Simulation summary

Q: What does GGA-PBEsol give for tetragonal RuW (P4/nmm)?
A: The D_calc is 16.16 g/cm^3, the average nearest-neighbour interatomic distance is 2.673 Å, the a-axis lattice constant is 3.815 Å, the c-axis lattice parameter is 8.045 Å and the avg. NN distance at the Ru site (12 neighbors) is 2.719 Å.

Task: estimate the r²SCAN result for tetragonal Ag3Mg2Nb (P4/mmm).
Answer: D_calc 7.280 g/cm^3, average nearest-neighbour interatomic distance 2.877 Å, a-axis lattice constant 2.993 Å, c-axis lattice parameter 11.84 Å and avg. NN distance at the Ag site (12 neighbors) 2.927 Å

Task: estimate the GGA-PBEsol result for CsPdH3 (P63/mmc).
Answer: D_calc 4.583 g/cm^3, average nearest-neighbour interatomic distance 2.069 Å, a-axis lattice constant 6.222 Å, c-axis lattice parameter 5.237 Å and avg. NN distance at the Cs site (6 neighbors) 3.163 Å

Task: estimate the r²SCAN result for tetragonal Li5PSe (P4/mmm).
Answer: D_calc 2.263 g/cm^3, average nearest-neighbour interatomic distance 2.568 Å, a-axis lattice constant 4.155 Å, c-axis lattice parameter 6.148 Å and avg. NN distance at the Se site (8 neighbors) 2.545 Å

Q: What does r²SCAN give for orthorhombic Al5PtTiW (Pmm2)?
A: The D_calc is 7.720 g/cm^3, the average nearest-neighbour interatomic distance is 2.668 Å, the a-axis lattice constant is 3.691 Å, the unit-cell edge length b is 3.839 Å, the c-axis lattice parameter is 8.526 Å and the avg. NN distance at the W site (12 neighbors) is 2.786 Å.

Task: estimate the r²SCAN result for tetragonal HfInN2 (P4/mmm).
Answer: D_calc 10.74 g/cm^3, average nearest-neighbour interatomic distance 2.302 Å, mean separation ⟨d⟩ between hafnium and its 6 closest neighbors 2.316 Å and mean separation ⟨d⟩ between indium and its 6 closest neighbors 2.316 Å

Task: estimate the r²SCAN result for tetragonal MoPtZn (P4mm).
Answer: D_calc 13.38 g/cm^3, average nearest-neighbour interatomic distance 2.717 Å, a-axis lattice constant 2.719 Å, c-axis lattice parameter 11.96 Å and avg. NN distance at the Pt site (12 neighbors) 2.759 Å

Q: What does r²SCAN give for CuHg2ScTe4 (Cm)?
A: The D_calc is 6.465 g/cm^3, the average nearest-neighbour interatomic distance is 2.694 Å, the a-axis lattice constant is 16.57 Å, the unit-cell edge length b is 4.547 Å, the c-axis lattice parameter is 7.817 Å and the conventional-cell β is 117.2 deg.

Task: estimate the r²SCAN result for hexagonal Rh6TiW (P-6m2).
Answer: D_calc 12.61 g/cm^3, average nearest-neighbour interatomic distance 2.684 Å, a-axis lattice constant 5.443 Å, c-axis lattice parameter 4.360 Å and avg. NN distance at the Ti site (12 neighbors) 2.709 Å

Task: estimate the r2SCAN+D3(BJ) result for GeBiSe3 (P-31m).
Answer: D_calc 6.152 g/cm^3, average nearest-neighbour interatomic distance 2.490 Å, a-axis lattice constant 6.864 Å, c-axis lattice parameter 6.861 Å and mean separation ⟨d⟩ between germanium and its 4 closest neighbors 2.372 Å

Q: What does r²SCAN give for tetragonal AgAu5Pt2 (I4/mmm)?
A: The D_calc is 18.26 g/cm^3, the average nearest-neighbour interatomic distance is 2.870 Å, the a-axis lattice constant is 5.788 Å, the c-axis lattice parameter is 8.051 Å, the mean separation ⟨d⟩ between silver and its 12 closest neighbors is 2.878 Å and the mean separation ⟨d⟩ between gold and its 12 closest neighbors is 2.878 Å.

Q: What does GGA-PBEsol give for tetragonal Ba2CaEuMg2 (I4/mmm) (remark: not the ground state)?
A: The D_calc is 3.610 g/cm^3, the average nearest-neighbour interatomic distance is 3.621 Å, the a-axis lattice constant is 5.951 Å, the c-axis lattice parameter is 26.78 Å, the mean separation ⟨d⟩ between barium and its 8 closest neighbors is 3.727 Å and the mean separation ⟨d⟩ between europium and its 8 closest neighbors is 3.719 Å.

Task: estimate the r²SCAN result for Ba5OSe4 (Immm).
Answer: D_calc 5.052 g/cm^3, average nearest-neighbour interatomic distance 3.143 Å, a-axis lattice constant 4.479 Å, unit-cell edge length b 6.531 Å, c-axis lattice parameter 22.89 Å and avg. NN distance at the O site (6 neighbors) 3.042 Å

Task: estimate the HSE06 result for Pb5HgSe3Te3 (P3m1).
Answer: D_calc 8.358 g/cm^3, average nearest-neighbour interatomic distance 3.095 Å, a-axis lattice constant 4.442 Å, c-axis lattice parameter 21.58 Å and avg. NN distance at the Hg site (6 neighbors) 2.960 Å

Task: estimate the r²SCAN result for tetragonal ordered Mg3In0.5Al0.5 (P4/mmm).
Answer: D_calc 2.782 g/cm^3, average nearest-neighbour interatomic distance 3.086 Å, a-axis lattice constant 4.409 Å, c-axis lattice parameter 8.831 Å and avg. NN distance at the In site (12 neighbors) 3.150 Å

Task: estimate the HSE06 result for Sr6HfO8 (Fm-3m).
Answer: D_calc 5.328 g/cm^3, average nearest-neighbour interatomic distance 2.341 Å, a-axis lattice constant 10.12 Å and avg. NN distance at the Sr site (6 neighbors) 2.552 Å